Simulation summary

Calculations on a freestanding sheet of Br$_{8}$CdHg$_{2}$Mg with PBEsol+D3(BJ) yield a mixing enthalpy ΔH$_{mix}$ with respect to CdHgBr$_{4}$ and MgHgBr$_{4}$ in the same 2D structure of 0.863 meV per atom.